Calculated properties

BaSrRu2O6 [P4/mmm] was studied in LDA (remark: doubtful: it includes the strain energy of another functional's geometry), where its E_form equals -2.24 eV atom⁻¹.
Within PET-OMat-S (machine-learned potential), LaNbC2 [R-3m] is found to have an incompressibility of 170 GPa.
Within SevenNet-l3i5 (machine-learned potential), SnGe2S3 [P-3m1] is found to have an E_form of -0.26 eV atom⁻¹.
TiC [P6_3/mmc] was studied in GGA-PBEsol, where its lattice parameter a equals 3.583 Å, its unit-cell edge length c equals 4.251 Å, its volumetric mass density equals 4.207 g/cc, its mean nearest-neighbor separation equals 2.069 Å, its min. C–1NN distance equals 2.069 Å and its longest C bond length in the first coordination shell equals 2.126 Å. Measurements on it find a = 3.06 Å (hexagonal martensite, deformation-induced martensite). Measurements on TiC (fcc, Fm-3m) find a density of 4.93 g/cm³.
Within PET-OMat-S+D3(BJ) (machine-learned potential), AlBN2 [P-4m2] (-3.6% biaxial strain in the (001) plane, other dimensions held) is found to have an E_strain of 42.59 meV/atom and an avg. in-plane stress (+ = tension) of -25.49 GPa.
NbVO4 [Cmmm] (+2.25% biaxial strain in the (001) plane, other dimensions held) was studied in MACE-MPA-0 (machine-learned potential) (remark: not the ground state), where its E_strain equals 12.21 meV/atom and its avg. in-plane stress (+ = tension) equals 7.110 GPa.
Within RPBE, a sheet of GaS is found to have a frequency of the lowest Γ-point optical mode (negative values denote imaginary frequencies) of 68.49 1/cm.
Within WC, cubic WO3 (-0.8% uniaxial strain along [001]) is found to have an E_strain of 1.960 meV/atom and a longitudinal stress in uniaxial tension (+) or compression (−) of -5.734 GPa.